{"formula": "gaseous SiCl2(OH)2", "case": "name: dichlorodihydroxysilane", "xc": "binary-encounter-Bethe (BEB) theory on G0W0 levels//ωB97X-D3(BJ)", "remark": "not checked against measurements", "total electron-impact ionization cross section at 12 eV [Å²]": 0.00583, "total electron-impact ionization cross section at 15 eV [Å²]": 1.09, "total electron-impact ionization cross section at 20 eV [Å²]": 3.85, "total electron-impact ionization cross section at 30 eV [Å²]": 8.01, "total electron-impact ionization cross section at 50 eV [Å²]": 11.7, "total electron-impact ionization cross section at 70 eV [Å²]": 12.6}
{"formula": "gaseous CrO2(OH)(OiPr)", "case": "name: hydroxo(isopropoxo)dioxochromium", "xc": "binary-encounter-Bethe (BEB) theory on G0W0 levels//ωB97X-D3(BJ)", "remark": "not checked against measurements", "total electron-impact ionization cross section at 12 eV [Å²]": 0.123, "total electron-impact ionization cross section at 15 eV [Å²]": 1.40, "total electron-impact ionization cross section at 20 eV [Å²]": 5.09, "total electron-impact ionization cross section at 30 eV [Å²]": 10.8, "total electron-impact ionization cross section at 50 eV [Å²]": 16.2, "total electron-impact ionization cross section at 70 eV [Å²]": 18.0}
{"formula": "gaseous HfCl3Br", "case": "name: bromotrichlorohafnium", "xc": "binary-encounter-Bethe (BEB) theory on G0W0 levels//ωB97X-D3(BJ)", "remark": "not checked against measurements", "total electron-impact ionization cross section at 12 eV [Å²]": 0.120, "total electron-impact ionization cross section at 15 eV [Å²]": 2.51, "total electron-impact ionization cross section at 20 eV [Å²]": 7.22, "total electron-impact ionization cross section at 30 eV [Å²]": 13.0, "total electron-impact ionization cross section at 50 eV [Å²]": 17.3, "total electron-impact ionization cross section at 70 eV [Å²]": 17.9}
{"formula": "gaseous RhO(OH)2", "case": "name: dihydroxooxorhodium", "xc": "binary-encounter-Bethe (BEB) theory on G0W0 levels//ωB97X-D3(BJ)", "remark": "not checked against measurements", "total electron-impact ionization cross section at 12 eV [Å²]": 0.270, "total electron-impact ionization cross section at 15 eV [Å²]": 1.26, "total electron-impact ionization cross section at 20 eV [Å²]": 3.45, "total electron-impact ionization cross section at 30 eV [Å²]": 6.68, "total electron-impact ionization cross section at 50 eV [Å²]": 9.74, "total electron-impact ionization cross section at 70 eV [Å²]": 10.8}
{"formula": "gaseous TaH5", "case": "name: tantalum pentahydride", "xc": "binary-encounter-Bethe (BEB) theory on G0W0 levels//ωB97X-D3(BJ)", "remark": "not checked against measurements", "total electron-impact ionization cross section at 12 eV [Å²]": 0.230, "total electron-impact ionization cross section at 15 eV [Å²]": 1.70, "total electron-impact ionization cross section at 20 eV [Å²]": 3.93, "total electron-impact ionization cross section at 30 eV [Å²]": 6.35, "total electron-impact ionization cross section at 50 eV [Å²]": 7.71, "total electron-impact ionization cross section at 70 eV [Å²]": 7.78}
{"formula": "gaseous MoF5(hmds)", "case": "name: (bis(trimethylsilyl)amido)pentafluoromolybdenum", "xc": "binary-encounter-Bethe (BEB) theory on Hartree-Fock orbitals with an ωB97M-V threshold", "remark": "not checked against measurements", "total electron-impact ionization cross section at 12 eV [Å²]": 0.192, "total electron-impact ionization cross section at 15 eV [Å²]": 1.30, "total electron-impact ionization cross section at 20 eV [Å²]": 6.67, "total electron-impact ionization cross section at 30 eV [Å²]": 16.8, "total electron-impact ionization cross section at 50 eV [Å²]": 26.6, "total electron-impact ionization cross section at 70 eV [Å²]": 29.6}
{"formula": "gaseous NiHCl", "case": "name: chlorohydridonickel", "xc": "binary-encounter-Bethe (BEB) theory on G0W0 levels//ωB97X-D3(BJ)", "remark": "not checked against measurements", "total electron-impact ionization cross section at 12 eV [Å²]": 0.151, "total electron-impact ionization cross section at 15 eV [Å²]": 1.13, "total electron-impact ionization cross section at 20 eV [Å²]": 2.73, "total electron-impact ionization cross section at 30 eV [Å²]": 4.82, "total electron-impact ionization cross section at 50 eV [Å²]": 6.59, "total electron-impact ionization cross section at 70 eV [Å²]": 7.05}
{"formula": "gaseous BMe2(OEt)", "case": "name: ethoxydimethylborane", "xc": "binary-encounter-Bethe (BEB) theory on G0W0 levels//ωB97X-D3(BJ)", "remark": "not checked against measurements", "total electron-impact ionization cross section at 12 eV [Å²]": 0.176, "total electron-impact ionization cross section at 15 eV [Å²]": 1.43, "total electron-impact ionization cross section at 20 eV [Å²]": 4.99, "total electron-impact ionization cross section at 30 eV [Å²]": 10.3, "total electron-impact ionization cross section at 50 eV [Å²]": 14.7, "total electron-impact ionization cross section at 70 eV [Å²]": 15.8}